Task: estimate the r²SCAN result for Ta_Si in amorphous Si0.4N0.4O0.2 (mean over sites) (remark: the same calculation in HSE06 failed its lab check in oxides; a learned potential made the glass).
Answer: donor level (+1/0) above E_v 1.87 eV, acceptor level (0/-1) above E_v 2.51 eV and transition level (+1/-1) above E_v 2.19 eV

Task: estimate the HSE06 result for Ga_Ta in amorphous Ta0.2857O0.7143 (mean over sites) (remark: this method failed its lab check; a learned potential made the glass; the carrier often lies away from the defect).
Answer: triple acceptor level (-2/-3) above E_v 4.72 eV, triple acceptor level (-2/-3) below E_c 0.17 eV, transition level (-2/-4) above E_v 4.70 eV and transition level (-2/-4) below E_c 0.18 eV